## an As dangling bond (backed by one As, one Ga and one In) with added SH near the interface of Al2O3 on As-terminated In0.5Ga0.5As(001), 1.3 Å into the In0.5Ga0.5As from interface 2, the lower As-terminated (001) face of In0.5Ga0.5As against Al2O3
r²SCAN results
remark: one site in one model; the site was built around H, so may be tight; a lower structure may be missing; the passivant also bonds to other atoms; a nearby site is lower; a lower state of another sort isn't counted; not checked against measurements
binding energy (positive if bound) relative to a free SH radical (Fermi level at the VBM of In0.5Ga0.5As): 1.86 eV
binding energy (positive if bound) relative to a free SH radical (Fermi level at mid-gap of In0.5Ga0.5As): 1.76 eV
binding energy (positive if bound) relative to a free SH radical (Fermi level at the CBM of In0.5Ga0.5As): 1.67 eV